Calculated properties

Q: What does LC-ωPBE give for a Si dangling bond (three C back bonds) near the interface of SiO2 with the polar faces of 4H-SiC (0.8 Å into the 4H-SiC from interface 1, the Si face, (0001), of 4H-SiC against SiO2, total charge 0, reaction: Si• + NH3 → Si-NH2 + H) (remark: one path at one site in one model; an end point may not be fully relaxed; not checked against measurements)?
A: The energy of the final state relative to the neutral dangling bond alone and NH3 in the gas is 2.15 eV.

Q: What does RPBE give for a germanium dangling bond back-bonded to three oxygen atoms near the interface of GeO2 with Ge(001) (3.7 Å into the amorphous GeO2 from interface 2, total charge 0, reaction: Ge• + NH3 → Ge-NH2 + H) (remark: one path at one site in one model; the bonds that change differ from those named; an end point may not be fully relaxed; the end is hardly a minimum; the products have a lower arrangement; not checked against measurements)?
A: The energy of the final state relative to the neutral dangling bond alone and NH3 in the gas is 2.27 eV.

Q: What does LC-ωPBE give for a three-coordinated Si dangling-bond site (all three neighbours Si) near the interface of HfO2/SiO2 on a Si(001) substrate (0.6 Å into the Si from interface 4, the lower (001) face of Si against SiO2, total charge 0, reaction: Si• + NH3 → Si-NH2 + H) (remark: one path at one site in one model; the bonds that change differ from those named; the released atom ends up bonded, not free; the products have a lower arrangement; not checked against measurements)?
A: The energy of the final state relative to the neutral dangling bond alone and NH3 in the gas is 1.16 eV.

Q: What does DFT-HSE06 give for a Si dangling bond (backed by two Si and one Ge, a centre of the Pb family) near the interface of SiO2 on Si0.75Ge0.25(001) strained to the silicon lattice (0.9 Å into the Si0.75Ge0.25 from interface 1, total charge 0, reaction: Si• + NH3 → Si-NH2 + H) (remark: one path at one site in one model; the bonds that change differ from those named; the released atom ends up bonded, not free; may include a change elsewhere in the stack; the products have a lower arrangement; not checked against measurements)?
A: The energy of the final state relative to the neutral dangling bond alone and NH3 in the gas is 0.27 eV.